First-principles data

| Formula | Space group | Case | Functional | Remark | Result |
|---|---|---|---|---|---|
| gas-phase reaction IrBr3 → IrBr2 + Br | - | - | r2SCAN-D4//PBE0-D3(BJ) | not checked against measurements; a ground state's spin is unsure; spin-orbit coupling is treated only roughly | bond dissociation enthalpy at 298 K 223.5 kJ/mol |
| gaseous InH2(NiPr2) | - | name: (diisopropylamido)dihydridoindium | binary-encounter-Bethe (BEB) theory on Hartree-Fock orbitals with an ωB97M-V threshold | not checked against measurements | peak total electron-impact ionization cross section 23.0 Å²; electron energy at the peak of the ionization cross section 76 eV |
| face-centered cubic gold | - | substitutional Ga dopant (Ga_{Au}) | PBEsol | this method missed its lab check | change in formation energy at a hydrostatic volume change of -1.5% -19 meV; change in formation energy at a hydrostatic volume change of +1.5% 15 meV; change in formation energy at -2% biaxial strain in the (111) plane -70 meV; change in formation energy at +2% biaxial strain in the (111) plane -38 meV; change in formation energy at -1% strain under uniaxial stress along [100] -7 meV; change in formation energy at +1% strain under uniaxial stress along [100] -4 meV |
| Ir(CH2CHCH2)2* + O* -> Ir(CH2CHCH2)(CH2CHCH)* + OH* on Ir (111) | - | - | optB88-vdW//rev-vdW-DF2 | this method puts whole depositions too far uphill | reaction energy (each species adsorbed separately) -0.04 eV |
| non-crystalline In–Ga–Zn oxide with [In]:[Ga]:[Zn] = 1:1:4 | - | Zn atom (bonded to 4 O; 3.45 Å from the defect) at an O vacancy (charge 0; the missing O was bonded to 1 Ga and 3 Zn; nearest metals Zn at 1.5 Å, Ga at 1.6 Å, Zn at 2.2 Å, Zn at 2.6 Å and Zn at 2.8 Å) | r2SCAN | such values missed their lab check; a learned potential made the glass; includes a lasting rearrangement of the glass | quadrupole coupling C_Q of ⁶⁷Zn 15.0 MHz; field-gradient asymmetry η 0.23 |
| CF4 on a hydroxylated hexagonal La2O3(0001) slab with 10.0 surface OH per nm² | - | not dissociated, surface concentration 0.83E14 cm-2 | r2SCAN+rVV10 | not checked against measurements; one of several forms of this termination; the surface is metastable, as it has a lower form | adsorption energy (negative if bound) -0.30 eV |
| bare Ru(0001) surface | - | tricarbonyl(2,3-dimethylbutadiene)ruthenium adsorbed on a full inhibitor layer of 3-hexyne (bound by hexyne → C6H9* + ½ H2; 3.2 per nm²), surface cell area 1.57 nm², p = 10 Pa | transition-state theory on r2SCAN+rVV10 | not checked against measurements; with estimated vibrations | log10 of the equilibrium fractional coverage by the intact molecule, ignoring reactions (250 °C) -10.6 |
| bixbyite In2O3 | Ia-3 | Ni on In's site, on the In site with 6 O neighbours at a mean 2.18 Å, net spin 1 μB at charge 0 and 2 μB at charge -1 | HISS | - | mass-weighted displacement ΔQ between the charge states (0/-1) 2.53 amu^½ Å; largest displacement of an atom between the charge states (0/-1) 0.22 Å |
| a-Si2N2O with mixed termination (1.7 NH2 + 3.4 OH + 3.4 NH per nm²) | - | reaction O-H* + SiCl4 → O-SiCl3* + HCl, supercell area of 1.18 nm² | rev-vdW-DF2//r2SCAN+rVV10 | r2SCAN+rVV10 missed its lab check on barriers; its edge-sharing tetrahedra may be unusually reactive; one patch of a glass that a learned potential made; the slab has a lower form | activation barrier (from the adsorbed state) 0.52 eV; transition-state energy (relative to the separated reactants) 0.14 eV |
| gas-phase ion-pair formation e⁻ + InH3(NHMe2) → InH3⁻ + HNMe2⁺ + e⁻ | - | - | PBE0-D3(BJ)//ωB97X-D3(BJ) | not checked against measurements | thermochemical threshold energy at 0 K 8.34 eV |
| Ge-O bond breaking by HCl(aq) in GeO2 modeled as a GeF3-OGe(OH)3 cluster | - | with 3 extra water molecules treated explicitly, 1 mol L⁻¹ preassembled etchant, via an associative pathway | PBE0-D3(BJ)/SMD//B3LYP-D4 | this method missed its lab check | Gibbs energy of the fourth intermediate relative to the separated reactants (adduct, 25 °C) -20.8 kJ/mol; Gibbs energy of the fifth transition state relative to the separated reactants (Ge-O breaks, 25 °C) -11.6 kJ/mol; Gibbs energy of the product complex relative to the separated reactants (25 °C) -28.2 kJ/mol |
| electron-attachment-induced NCO loss from gas-phase SeH(NCO) giving SeH⁻ | - | - | CCSD(T)//ωB97X-D3(BJ) | not checked against measurements | thermochemical threshold energy at 0 K 0.35 eV |
| 4H-carborundum | - | vacancy–O defect pair (Vac_{Si}–O_{i}), 4H polytype, charge -1, spin 1/2, on the hexagonal site of Si, about Cs symmetry, nucleus: Si with 4 C at 1.84 to 1.90 Å, 1.84 Å from the atom with the most spin | PBEsol on HSE06 geometries | - | net spin on the atom (in its Voronoi cell) 0.008 electrons |
| splitting of a free SiFClI molecule into neutral SiClI and F fragments | - | - | B2GP-PLYP-D3(BJ)//ωB97X-D3(BJ) | not checked against measurements | bond dissociation energy at 0 K 4.69 eV |
| non-crystalline In–Ga–Zn oxide with [In]:[Ga]:[Zn] = 1:4:1 | - | Ga atom (bonded to 5 O; to 4 O without the defect; 3.91 Å from the defect) at an O vacancy (charge 0; the missing O was bonded to 3 Ga; nearest metals Ga at 1.4 Å, Ga at 1.6 Å, Ga at 2.1 Å, Ga at 2.8 Å and Ga at 3.4 Å) | r2SCAN | such values missed their lab check; a learned potential made the glass | quadrupole coupling C_Q of ⁷¹Ga 16.6 MHz; field-gradient asymmetry η 0.55 |
| monolayer HfS2 on a polar monolayer of α-In2Se3-type Ga2S3 | - | 1×1 on 1×1 cells, the polar layer strained to fit, the polar layer's dipole towards HfS2, which lies on its fourfold side | r2SCAN+rVV10 | not checked against measurements | valence band maximum relative to the vacuum above (at 0.31 of the way from Γ to M) -5.682 eV; share of the valence band maximum on layer 1 from the bottom 100 %; share of the valence band maximum on layer 2 from the bottom 0.00 %; conduction band minimum relative to the vacuum above (at M) -5.129 eV; share of the conduction band minimum on layer 1 from the bottom 1 %; share of the conduction band minimum on layer 2 from the bottom 99 % |